First-principles data

Task: estimate the GGA-PBEsol result for intermetallic FeCo₃ in Pm3̄m (remark: doubtful: the cell and its end members may not have kept one structure).
Answer: alloy formation energy referenced to the Fm3̄m phases of iron and cobalt -4.691 meV per atom